First-principles data

According to r²SCAN+rVV10, the orthorhombic ZrPtGe(101)/hexagonal Ru(10-11) interface has a work of separation per unit area of 4.43 J m-2, a minimum interfacial distance of 2.34 Å and a contact potential difference Φ(ZrPtGe) − Φ(Ru) of -1.18 eV.
According to r²SCAN+rVV10, the orthorhombic Al2TiO5(010)/orthorhombic BaTiO3(010) interface has a work of separation per unit area of 1.33 J m-2, a minimum interfacial distance of 1.83 Å and an interface dipole potential of 1.81 eV.
At the r²SCAN+rVV10 level, Im-3m Li(110) on Fm-3m Cu(111) shows a work of separation per unit area of 2.02 J m-2, a minimum interfacial distance of 2.39 Å and a contact potential difference Φ(Li) − Φ(Cu) of -1.71 eV.
At the r²SCAN+rVV10 level, the tetragonal TiAlN2(001) [rock salt (100)]/rhombohedral B13C2(01-15) interface shows a work of separation per unit area of 3.11 J m-2, a minimum interfacial distance of 1.68 Å and a contact potential difference Φ(TiAlN2) − Φ(B13C2) of -3.74 eV.
According to HSE06 with r²SCAN's spin-orbit shift, the Mo0.25W0.75Te2/WSSe vdW heterojunction has a computed band gap Eg of WSSe of 1.90 eV and a computed band gap Eg of Mo0.25W0.75Te2 of 1.22 eV.
At the r²SCAN+rVV10 level, Pt(111) bonded to Al2O3(100) (β-gallia structure) (remark: this method failed a lab check: a work of adhesion's change between two substrates) shows an interface separation energy of 0.700 J m-2, a Wad (capped at 2γ_metal) of 0.704 J m-2 and a Young's contact angle of 132 degrees. Experiment gives Pt on Al2O3 a work of adhesion of 1.817 J/m² (solid metal, grain boundary groove).
At the HSE06 + SOC level, the GaAs/In0.4375Al0.3125Ga0.25P heterojunction, coherently strained to (001)-oriented GaAs shows a CBO (In0.4375Al0.3125Ga0.25P relative to GaAs) of 0.190 eV, a VBO (GaAs relative to In0.4375Al0.3125Ga0.25P) of 0.653 eV, a computed band gap Eg of GaAs of 1.30 eV and a computed band gap Eg of In0.4375Al0.3125Ga0.25P of 2.15 eV.
At the r²SCAN+rVV10 level, the α-Mg3Sb2(0001)/tetragonal Si3Ge(110) [diamond structure (100)] interface shows a minimum interfacial distance of 2.55 Å and an interface dipole potential of -1.17 eV.
According to r²SCAN+rVV10, R-3m Ba3V2O8(0001) on Fm-3m CaF2(111) has a work of separation per unit area of 0.363 J m-2, a minimum interfacial distance of 2.46 Å and an interface dipole potential of -1.50 eV.
According to DFT-r2SCAN, Fe3Ir (space group P4/mmm) has a volume of 12.7 Å3/atom.
At the r²SCAN+rVV10 level, the hexagonal Ta3AlC2(0001)/α-W(110) interface, fit 2 shows a work of separation per unit area of 6.52 J m-2, a minimum interfacial distance of 2.77 Å and a contact potential difference Φ(Ta3AlC2) − Φ(W) of 0.0904 eV.
At the r²SCAN with HSE06 band edges level, Co3Hf/a-ZrO2 (remark: a learned potential made the glass; doubtful) shows a p-type Schottky barrier of 3.90 eV.
At the r²SCAN+rVV10 with HSE06 band edges level, the ZrSeS/HfNCl vdW heterojunction (remark: this method failed a lab check: barrier for holes) shows a VBO (HfNCl relative to ZrSeS) of -1.19 eV.
According to r²SCAN+rVV10, the α-W(110)/orthorhombic Ba2ZnAs2(010) interface (remark: this method failed a lab check: work of separation) has a work of separation per unit area of 1.51 J m-2.
At the r²SCAN+rVV10 with HSE06 band edges level, I-42d CuGaS2(101) on Cmc21 Ag2GeS3(100) shows a VBO (CuGaS2 relative to Ag2GeS3) of 0.321 eV and a CBO (CuGaS2 relative to Ag2GeS3) of 0.884 eV.
At the r²SCAN+rVV10 with HSE06 band edges level, the delafossite PtCoO2(0001)/orthorhombic CaZrO3(010) interface (remark: this method failed a lab check: a barrier's change between two metals on one substrate) shows an n-type Schottky barrier of 2.63 eV and a p-type Schottky barrier of 3.00 eV.
At the r²SCAN+rVV10 level, the orthorhombic PdP2O6(010)/cubic InP(100) interface shows a minimum interfacial distance of 2.18 Å.
At the DFT-r2SCAN level, MgNiSi2 (space group P21/m, #11) (remark: the crystal is unstable) shows an energy released on reaction with solid magnesium of 0.35 eV per Mg atom.
According to HSE06 with r²SCAN's spin-orbit shift, the Mg(OH)2/PtSeS vdW heterojunction has a computed band gap Eg of PtSeS of 2.11 eV and a computed band gap Eg of Mg(OH)2 of 4.69 eV.
At the r²SCAN+rVV10 level, P6/mmm YB2(11-20) on C2/m Al2O3(100) shows a minimum interfacial distance of 2.27 Å and an interface dipole potential of -0.194 eV.
According to r²SCAN+rVV10, Cmc21 BaZnF4(010) on P42/nmc ZrO2(100) has a work of separation per unit area of 0.926 J m-2, a minimum interfacial distance of 2.20 Å and an interface dipole potential of -0.408 eV.
At the r²SCAN+rVV10 level, the TiO2(101) [I41/amd]/cubic BN(110) interface shows a work of separation per unit area of 1.39 J m-2, a minimum interfacial distance of 1.51 Å and an interface dipole potential of -1.37 eV.
At the r²SCAN+rVV10 level, the hexagonal Mg(0001)/orthorhombic TiSi(001) interface shows a work of separation per unit area of 1.71 J m-2, a minimum interfacial distance of 2.69 Å and a contact potential difference Φ(Mg) − Φ(TiSi) of -0.0838 eV.
At the r²SCAN+rVV10 level, the monoclinic SrBi2O4(100)/cubic AlSb(110) interface shows a work of separation per unit area of 0.807 J m-2, a minimum interfacial distance of 1.79 Å and an interface dipole potential of -3.00 eV.
According to r²SCAN+rVV10 with HSE06 band edges, the fcc Au(100)/monoclinic HfO2(11-1) interface (remark: this method failed a lab check: a barrier's change between two metals on one substrate) has an n-type Schottky barrier of 2.45 eV and a p-type Schottky barrier of 3.22 eV. Experimentally, Au on HfO2 has a Schottky barrier for electrons of 3.7 eV (ALD film on (100) Si, internal photoemission).
According to r²SCAN+rVV10, Cmm2 V2MoO8(010) on Pm-3m SrTiO3(110) has a work of separation per unit area of 2.09 J m-2 and a minimum interfacial distance of 1.77 Å.
At the r²SCAN+rVV10 level, the orthorhombic SrSn(111)/cubic SrS(100) interface shows a minimum interfacial distance of 2.90 Å and an interface dipole potential of 1.10 eV.
According to r²SCAN+rVV10, the orthorhombic LaRh(001)/λ-LaBO3(011) interface (remark: this method failed a lab check: work of separation) has a work of separation per unit area of 1.46 J m-2.
At the r²SCAN with HSE06 band edges level, Ti5Si3 on top of Ga2AsP(001) (remark: this method failed a lab check: a barrier's change between two contacts on one III–V crystal; this method failed a lab check: a barrier's change between two nitrides or other such compounds on Si or Ge) shows an n-type Schottky barrier of 0.963 eV and a p-type Schottky barrier of 0.845 eV.
According to r²SCAN with hybrid band edges, 4H-SiC with an a-BYO3 overlayer (remark: a learned potential made the glass; this method failed a lab check: barrier for electrons) has a conduction band offset (CBO, BYO3 relative to 4H-SiC) of 1.45 eV.
At the r²SCAN+rVV10 level, Pm-3m TlCl(100) on I4/mmm Bi2O2Te(112) shows a work of separation per unit area of 0.334 J m-2, a minimum interfacial distance of 2.78 Å and an interface dipole potential of -0.254 eV.
According to r²SCAN+rVV10, the fluorite-type PrH2(111)/tetragonal PrSF(001) interface (remark: this method failed a lab check: work of separation) has a work of separation per unit area of 1.10 J m-2.